Calculated properties

| Formula | Space group | Case | Theory | E_surf [J/m^2] |
|---|---|---|---|---|
| tetragonal InAg3 | I4/mmm, #139 | (100) slab, film thickness 8.4 Å | PET-OMat-S (machine-learned potential) | 0.77 |